DFT results

When MgGeO3 (R3c, #161) is calculated with G0W0@r²SCAN, before the exciton, the calculated Eg (G0W0, no excitonic correction) is 5.49 eV. We ran r²SCAN on Zr12Y12ON18 (P1, #1) (no spin) and found that its formation energy per atom is -1.77 eV/atom.